Simulation summary

vdW-DF3-opt1 run on tetragonal Pd₅LaP (P4/mmm), Se substituting for P, site fraction 1/4 finished: density of states within about 0.4 eV of the Fermi level = 0.374 states/eV per atom
r²SCAN+rVV10 run on orthorhombic Pd₃PtLa₄ (Pmm2) finished: density of states within about 0.4 eV of the Fermi level = 0.725 states/eV per atom
GGA-PBEsol run on tetragonal Y₄Mg₅Sr (P4/mmm), neutral Mg vacancy (site 2 of 3), 40 atoms per supercell finished: density of states within about 0.4 eV of the Fermi level = 1.041 states/eV per atom
MS-PBEl run on trigonal VSi₂ (P3₂12), Zr substituting for vanadium, site fraction 1/9 finished: density of states within about 0.4 eV of the Fermi level = 0.410 states/eV per atom
HSEsol+SOC run on orthorhombic Zn₅Pd (Amm2) finished: density of states within about 0.4 eV of the Fermi level = 0.223 states/eV per atom
WC run on trigonal NbTaCN (P3m1), F substituting for N, x_F = 25% finished: density of states within about 0.4 eV of the Fermi level = 0.397 states/eV per atom
r²SCAN run on TiNiSi4 (C2/m) finished: density of states within about 0.4 eV of the Fermi level = 0.298 states/eV per atom
mBEEF run on trigonal Al₃Pt₂ (P-3m1), Ir substituting for Al (11-fold site), site fraction 1/27 finished: density of states within about 0.4 eV of the Fermi level = 0.248 states/eV per atom
GGA-PBEsol run on tetragonal NbTi₂Cr₂N₅ (I4mm), neutral N vacancy (next to 1 Cr, 4 Nb and 1 Ti), 50 atoms per supercell (remark: not the ground state) finished: density of states within about 0.4 eV of the Fermi level = 0.527 states/eV per atom, spin polarisation near the Fermi level = 17.82 %, largest spin moment on one atom = 2.132 μB
HSE run on rhombohedral Mo₄V₃ (R-3), neutral vanadium vacancy, 28 atoms per supercell finished: density of states within about 0.4 eV of the Fermi level = 0.641 states/eV per atom
optPBE-vdW run on hexagonal Ni₇B₃ (P6₃mc) finished: density of states within about 0.4 eV of the Fermi level = 0.581 states/eV per atom
r²SCAN run on orthorhombic Pd₅PtLa₂ (Pbam), Zn substituting for Pt, site fraction 1/4 finished: density of states within about 0.4 eV of the Fermi level = 0.211 states/eV per atom
optB88-vdW run on rhombohedral WNb₃HfC₅ (R3m), neutral C vacancy (site 4 of 5), 40 atoms per supercell finished: density of states within about 0.4 eV of the Fermi level = 0.339 states/eV per atom
r²SCAN run on rhombohedral ordered Ta₀.₂₅Nb₀.₇₅Fe₂ (R3m) finished: density of states within about 0.4 eV of the Fermi level = 0.958 states/eV per atom, spin polarisation near the Fermi level = 30.20 %, largest spin moment on one atom = 2.502 μB
HISS run on rhombohedral GaPd₂Sr (R-3m), neutral Ga vacancy (site 1 of 2), 48 atoms per supercell finished: density of states within about 0.4 eV of the Fermi level = 0.329 states/eV per atom
r²SCAN+SOC run on monoclinic TaZrHfSi₆ (P2), neutral Hf antisite on the Ta site, 36 atoms per supercell finished: density of states within about 0.4 eV of the Fermi level = 0.284 states/eV per atom